{"formula": "hydrogenated a-SiCN containing 39 atom % H (Si36N22C28H54 supercell)", "case": "reaction Si-CH3 + H2S → Si-SH + CH4 of one molecule with one Si-CH3 bond, lowest located in a site search for this bond type", "xc": "r2SCAN+rVV10", "remark": "barely checked against measurements; the glass is a bond-switching model; probably about 0.2 eV too low, to judge by coupled cluster on molecules; a higher saddle may lie on the way", "transition-state energy (relative to the free gas and the empty glass) [eV]": 1.30}
{"formula": "clean (0001) surface of ruthenium", "case": "reaction SiH(NMe2)3 → Si(NMe2)3* + H* (SiH(NMe2)3 = tris(dimethylamino)silane) at a full inhibitor layer of aniline (bound by aniline → C6H6N* + ½ H2; 1.9 per nm²), in-plane cell area 1.57 nm²", "xc": "r2SCAN+rVV10", "remark": "not checked against measurements; from a constrained structure, not a true saddle", "transition-state energy (relative to the separated reactants) [eV]": -0.79, "activation barrier (from the adsorbed state) [eV]": 0.19}